| crystal | symmetry | method | result |
|---|---|---|---|
| Cu2HfI6 | P21/c | r2SCAN+rVV10 | computed band gap 1.61 eV |
| Cd2InO2(BO3) | Pbam, #55 | r²SCAN | net moment 0.00 μB/atom |
| ZnAlSbTe | R3m, #160 | r2SCAN+rVV10 | net moment 0.00 μB/atom |
| LaInS3 | Pnma, #62 | r²SCAN | energy of formation -1.63 eV/atom |